Calculated properties

r²SCAN gives Hf6Ni7Be16 (space group Fm-3m) an energy of formation of -0.39 eV per atom.

r²SCAN+rVV10 gives CaCr2O6 (space group C2/c) a theoretical band gap of 0.73 eV.

r²SCAN+U gives Fe2(NH2)F5 (space group C2) an energy of formation of -1.87 eV per atom.

r²SCAN+rVV10 gives Fe2K3Te4F (space group No. 44) a net moment of 0.00 μB per atom.